First-principles data

Calculations on FeGaPd2 [I4/mmm, tetragonal] with DFT-r2SCAN yield a volume of 14.1 Å³/atom.

With r²SCAN+U, we obtain for O6SiV4 [Pnma, orthorhombic] a calculated band gap of 2.37 eV.

With DFT-r2SCAN, we obtain for NbO3Sc [Pca2_1, orthorhombic] a formation energy of -3.23 eV/atom.

With r²SCAN+rVV10, we obtain for BiMnSi2 [P2/m, monoclinic] a largest atomic moment of 2.06 μB, a magnetisation of 0.00 T, a size of the spin polarisation at Fermi level of 0.00 % and a lead of parallel spins over the best other order of -21 meV per magnetic atom.

With r²SCAN+U+rVV10, we obtain for Ba4ZnScOsMoO12 [Pmmn] a gain of a spin spiral over the lowest collinear order of 2.0 meV per magnetic atom, a twist of the spin spiral of 161 ° per nm, a period of the spin spiral of 22 Å and an angle from collinear of the spiral's nearest spins that turn of 88 °.

Calculations on ordered Hg0.2Cd0.8S [I-4, tetragonal] with r²SCAN+rVV10 yield a bulk modulus of 63 GPa.

With DFT-r2SCAN, we obtain for the (012) surface of Li2BaGe [Pmmn] (remark: perhaps lowered by a distortion) a surface energy of 0.61 J/m2.

With r²SCAN+rVV10, we obtain for FNbO4Se [R3, rhombohedral] a calculated least direct gap of 3.80 eV.